First-principles data

elementary step CH3OH* → CH2OH* + H* on F-covered Ir(211) with 12.8 preadsorbed F atoms per nm², 1.09 nm² cell by rev-vdW-DF2 -> TS C···H distance (bond cleavage) 1.46 Å, imaginary frequency of the transition state (magnitude, rigid slab) 735 cm^-1, net charge on the adsorbate at the saddle point (Bader partitioning) 0.49 e, change in forward activation energy on including zero-point energy -0.16 eV
the reaction Mo(C2H5)Cp2Cl* → Mo(C2H4)Cp2Cl* + H* on Mo(110) by rev-vdW-DF2 (remark: the barrier may be far too high, as the path may not begin at the reactant's lowest pose) -> TS C···H distance (bond cleavage) 1.48 Å, imaginary frequency of the transition state (magnitude, rigid slab) 716 cm^-1, net charge on the adsorbate at the saddle point (Bader partitioning) -2.90 e, change in forward activation energy on including zero-point energy -0.15 eV
the reaction (CH3)2NNH2* → CH3N(CH2)NH2* + H* on Ru(0001) precovered with 4.9 C2H5 per nm², 1.02 nm² cell by rev-vdW-DF2 (remark: the layer has a lower arrangement that the search missed; the search may have missed a lower arrangement of the layer) -> TS C···H distance (bond cleavage) 1.46 Å, imaginary frequency of the transition state (magnitude, rigid slab) 945 cm^-1, net charge on the adsorbate at the saddle point (Bader partitioning) -0.05 e, change in forward activation energy on including zero-point energy -0.14 eV
CHCHCCH(O)CH2CH2CCH* + O* → CHCHCCH(O)CH2CH2CC* + OH* on Rh(100) by rev-vdW-DF2 -> TS C···H distance (bond cleavage) 1.34 Å, H-O bond length in the transition state (forming bond) 1.31 Å, imaginary frequency of the transition state (magnitude, rigid slab) 1526 cm^-1, net charge on the adsorbate at the saddle point (Bader partitioning) -1.66 e, change in forward activation energy on including zero-point energy -0.10 eV